crystal, symmetry, system, method, remark, result, expt.
SrNi2Si, "Pmmn, #59", -, vdW-DF-cx, doubtful: it includes the strain energy of another functional's geometry, ΔHf -0.5 eV/atom, -
Sr4PN3, Cm, -, PET-OMAD-S (machine-learned potential), -, "arithmetic mean of the Voigt and Reuss shear moduli 23.35 GPa; E_VRH 55.09 GPa; highest phonon frequency at q = 0 for the cell used in the calculation 1528 cm⁻¹; isotropic Poisson ratio (VRH) 0.180; longitudinal sound velocity vl (polycrystalline) 4.024 km/s; speed of sound (shear waves, polycrystal) 2.515 km/s", -
MgSe, "P21/m, #11", at 1.5 GPa, hybrid DFT (HSE06), -, calculated minimum direct energy gap 2.709 eV, "MgSe (zinc blende, F-43m) at ambient pressure: band gap 4.05 eV (300 K)"
VTa2Nb2, "P-1, #2", -, DFT-PBEsol, -, cell length a 2.817 Å; unit-cell parameter b 4.553 Å; c lattice constant 6.969 Å; ρ 11.88 g cm⁻³; ⟨dNN⟩ 2.726 Å; average bond length from V to its 14 closest atoms 2.954 Å, -
IrCuZnAl, "I-4m2, #119", -, PET-OMAD-S (machine-learned potential), -, mean atomic volume 13 A^3/atom, -
ZrAgGa2, "P4/mmm, #123", -, rSCAN, -, mean atomic volume 17 A^3/atom, -
BiSeO, "I4/mmm, #139", at 2 GPa, hybrid DFT (HSE06), -, mean atomic volume 20 A^3/atom, -
YAgSe2, P212121, -, PET-OMat-S (machine-learned potential), -, ΔHf -1.2 eV/atom, -